Simulation summary

[PET-OMAD-S (machine-learned potential)] ZrPdGe (P63mc): ΔEf = -0.89 eV atom⁻¹
[HSE06+D3(BJ)] Hf2NbS5Te (Cm) (remark: doubtful: it includes the strain energy of another functional's geometry): ΔEf = -1.45 eV atom⁻¹
[DFT-HSE06] MgZn4S3Se2 (Imm2): ΔEf = -1.03 eV atom⁻¹
[DFT-r2SCAN] Na2AgPd3Al4 (P-4m2): ΔEf = -0.40 eV atom⁻¹